DFT results

According to RPBE on rescaled r2SCAN geometries, cleavage through a sheet of F on N sites in the (10-10) plane of TaN (space group P-6m2) (WC-type structure, 2.95 F per nm² or 1 per 4 primitive surface cells, neutral cell, cleaved between planes 1.70 Å apart, N-terminated on one side and Ta-terminated on the other) (remark: not checked against measurements; may be of another magnetic state) has a change in unrelaxed cleavage energy per F atom with respect to the pristine crystal of -5.19 eV, a rigid-block cohesive strength estimated at the separation of maximum traction in r2SCAN of 39.7 GPa and an estimated change in peak cohesive stress (σ_max − σ_max,pure)/σ_max,pure at the r2SCAN peak-traction opening of -28.3 %.